DFT results

DD-PBE0 on HSE06 geometries run on sapphire (Al2O3), Al-site Mn, charge +1, spin 3/2, about C3 symmetry, nucleus: O with 3 Al at 1.88 to 2.02 Å and 1 Mn at 1.92 Å, 1.92 Å from the atom with the most spin, mean of 3 alike finished: isotropic hyperfine interaction with the oxygen-17 nucleus = 0.61 MHz, anisotropic part b of the ¹⁷O hyperfine interaction (A∥ = a_iso + 2b) = 2.82 MHz, N↑ − N↓ in the atom's Voronoi cell = -0.019 electrons
DD-PBE0 on HSE06 geometries run on ferroelectric orthorhombic HfO2, defect pair of Hf-site Al and Hf-site Y, charge -1, spin 1/2, about C1 symmetry, nucleus: O with 1 Al at 1.99 Å, 2 Hf at 2.06 to 2.19 Å and 1 O at 2.28 Å, 2.28 Å from the atom with the most spin (remark: this charge is never the stable one; the electron may be partly the host's own) finished: isotropic hyperfine interaction with the oxygen-17 nucleus = -49.9 MHz, anisotropic part b of the ¹⁷O hyperfine interaction (A∥ = a_iso + 2b) = -44.4 MHz, ¹⁷O nuclear quadrupole coupling e²Qq/h = -3.38 MHz, N↑ − N↓ in the atom's Voronoi cell = 0.269 electrons
DD-PBE0 on HSE06 geometries run on monoclinic ZrO2 (P21/c), Al on Zr's site next to interstitial H, charge +1, spin 1/2, about C1 symmetry, nucleus: O with 4 Zr at 2.15 to 2.33 Å, 2.54 Å from the atom with the most spin (remark: a lower, rearranged state exists) finished: isotropic hyperfine interaction with the oxygen-17 nucleus = -5.54 MHz, anisotropic part b of the ¹⁷O hyperfine interaction (A∥ = a_iso + 2b) = -4.27 MHz, ¹⁷O nuclear quadrupole coupling e²Qq/h = -0.83 MHz, N↑ − N↓ in the atom's Voronoi cell = 0.022 electrons